Calculated properties

compound  symmetry  system  method  remark  result  experiment
Ga2AlP3  Pmma  -  r2SCAN meta-GGA  -  E_form -0.46 eV atom⁻¹  -
orthorhombic GeSe  #55  -  optB86b-vdW  -  D_calc 5.28 g/cm³; energy above the lowest-energy combination of other phases -87 meV atom⁻¹  GeSe (orthorhombic, Pnma): density = 5.6 g/cm³ (298 K)
AgAu3I4  C2  -  HSEsol  -  E_form -0.13 eV atom⁻¹  -
tetragonal Ni-Pd compound Ni4Pd5  #139  double counting: fixed, bands: r2scan, kelvin: 600  r2SCAN+DMFT at 600 K with a fixed double counting, paramagnetic, with an assumed rate for phonons  with mostly assumed scattering  dc resistivity ρ at T = 600 K (DMFT) 27 μΩ-cm  -
trigonal MgTiSb2F12  #143  -  r2SCAN+rVV10  -  bulk modulus 28 GPa  -
rhombohedral nickel palladium oxide (NiPd3O8)  #166  -  r2SCAN meta-GGA  -  bulk modulus 99 GPa  -
orthorhombic zinc beryllium oxide (ZnBe7O8)  #36  -  r2SCAN meta-GGA  -  shear modulus 136 GPa; Young's modulus 336 GPa  -
orthorhombic protactinium rhodium antimonide (Pa3Rh3Sb4)  #44  -  r2SCAN meta-GGA  -  D_calc 10.50 g/cm³; energy above the lowest-energy combination of other phases 382 meV atom⁻¹; E_coh 5.12 eV atom⁻¹; D(E_F) 0.89 per eV per atom  -